[RPBE+D3] ordered As2S1.5Se1.5, neutral Se vacancy defect (site 3 of 3) in a sheet, simulation box of 30 atoms (remark: doubtful): electron affinity χ = 4.09 eV
[HSE06@PBE] CsLiH4SO5 [Cm]: theoretical largest gap near EF = 5.727 eV, theoretical energy of the lowest unoccupied state relative to the highest occupied state = 5.727 eV
[DFT (PBEsol)] TiSi(10-10) [P63/mmc], 5.9 Å thick film: work function = 4.46 eV
[HSE06@PBE] ordered Sn0.75Ge0.25Se, 2D sheet: theoretical band gap = 1.29 eV
[DFT (PBE)] ordered PbHf0.5Ti0.5O3 [P4mm], neutral native O interstitial, relative to the pure elements, supercell of 30 atoms: defect formation energy = 1.41 eV
[PET-OMat-S (machine-learned potential)] zincblende ScN [F-43m]: E_f = -1.67 eV per atom; vs measured: ScN (Fm-3m): formation enthalpy -75 kcal/mol (298 K)
[r2SCAN meta-GGA] CrSi(001) [P213], 11.4 Å thick film (remark: doubtful): DOS within ~0.2 eV of EF = 0.946 states/eV per atom
[DFT-LDA] body-centered cubic Mo(110), 19.9 Å thick film: DOS within ~0.2 eV of EF = 0.728 states/eV per atom
[DFT (PBEsol)] Sr5CdO6 [Pmmm]: CBM effective mass = 0.40 m0
[HSE06 hybrid DFT] NaH [I4/mmm], Sr incorporated on the Na sublattice, 1-in-16 doping, with +1% equibiaxial strain parallel to (001) (remark: doubtful): total spin moment per cell = 0.250 μB, max. atomic spin moment ms = 0.036 μB
[r2SCAN meta-GGA] ordered TiNiGe0.5Si0.5(010) [P21/m], 7.3 Å thick film: DOS within ~0.2 eV of EF = 0.896 states/eV per atom
[DFT (PBE)] PdAu2 [I4/mmm], neutral Au vacancy defect, simulation box of 27 atoms: average displacement of first-nearest-neighbor atoms away from the defect site = -0.039 Å, largest displacement of a host atom = 0.048 Å
[DFT (PBEsol)] TiMoN2(10-10) [P-3m1], 7.4 Å thick film: γ_surf = 2.30 J/m^2
[vdW-DF-C09] ordered Hg0.5Zn0.5Se [P3m1], Bi incorporated on the Se sublattice (next to 3 Hg and 1 Zn), substitution level 1/16 (remark: doubtful: it includes the strain energy of another functional's geometry): ΔE_sub = 1.73 eV
[PBEsol+D3(BJ)] Sb2OTe2 [C2/m], 2D sheet, thickness 1 layer: theoretical band gap = 0.93 eV
[DFT-LDA] Sn3S2Se4 [R3], sheet, 1 layer: hole effective mass (harmonic mean over directions) = 0.658 m0
[DFT-LDA] Cu(001) [Fm-3m], 5.4 Å thick film: work function = 5.02 eV; vs measured: work function 4.6 eV (single crystal, (001) face)
[SevenNet-l3i5 (machine-learned potential)] Be4La2YScO10 [P1]: volume per atom = 11.1 Å³ per atom
[DFT-LDA] diamond (C), (111) facet, 6.2 Å thick hydrogen-passivated film (remark: doubtful: it includes the strain energy of another functional's geometry): surface formation energy with respect to the bulk and H2 molecules = -1.059 J/m^2
[HSEsol] ordered In0.5Ga0.5As0.5Sb0.5(100) [Pmm2], 19.7 Å thick film: theoretical direct band gap = 0.726 eV
[PBE+SOC] Hf2Zr2CN3 [Cmmm] (remark: doubtful: it includes the strain energy of another functional's geometry): E_f = -1.55 eV per atom
[DFT (PBE)] Fe2NiO3 [I4/mmm]: magnetic moment per atom = 1.43 μB/atom
[SCAN] B6C3SeS2, 2D sheet (remark: doubtful): electron affinity χ = 3.31 eV
[DFT-LDA] In, (001)-oriented film, ca. 7 Å thick, outermost indium exchanged for nickel: magnetic moment per atom = 0.00 μB/atom